oxygen-deficient Al-doped rutile TiO2 (2 Ti-site Al and 1 O vacancy in 12 f.u.) (single quasi-random cell, stress σ = 0, SG P1, a ≤ b (ideal rutile axes)) was studied in GGA-PBEsol (remark: the same calculation in PBEsol on the r2SCAN+rVV10 structure missed its lab check), where its electronic dielectric constant along a equals 6.30, its bb component of the electronic dielectric tensor equals 6.26 and its electronic (ion-clamped) permittivity along c equals 7.21.
Within HSE06 on r2SCAN+rVV10 geometries, an unsupported 3-cation-layer Hf0.5Zr0.5O2 (-111) slab cleaved from the monoclinic P21/c phase (Hf/Zr in alternate layers, double-sided adsorption, 4 H2O per side, cell area 44 Å²) (remark: not checked against measurements; some molecules are loosely bound and turn easily; sensitive to the arrangement of H) is found to have an absolute electrostatic potential energy difference between the vacuum regions on either side of the slab of 0.02 eV and an ionisation energy change ΔIE from the bare film (bulk band-edge reference, two-face average) of -1.62 eV.
Al(CH3)Cl2* dissociation into AlCl2* and CH3* on W(110) was studied in harmonic transition-state theory on RPBE//rev-vdW-DF2 (remark: a pose with a barely broken bond is lower; no saddle, as the path falls straight to the products), where its log₁₀(k_−1/s⁻¹), reverse step, per site with θ = 1 for each reacting adsorbate, T = 300 °C equals 10.9.
Within r2SCAN + spin-orbit coupling, CsCl-type HfRh (at the r2SCAN equilibrium geometry) (remark: the lattice has imaginary phonons at 295 K in one or more functionals) is found to have a resistivity–mean free path product, constant-λ approximation of 6.34 ×10⁻¹⁶ Ω m².